Calculated properties

Task: estimate the HSE06 result for a defect pair of a substitutional gallium impurity at the aluminum site and a substitutional titanium impurity at the aluminum site (Ga(Al)–Ti(Al)) in AlN (charge 0, spin 1/2, about C1 symmetry, nucleus: Al with 4 N at 1.87 to 1.89 Å, 3.19 Å from the atom with the most spin) (remark: the isotropic part lacks core polarization).
Answer: a_iso(²⁷Al) 8.03 MHz and axial part b of the aluminum-27 hyperfine interaction (A∥ = A_iso + 2b) 0.80 MHz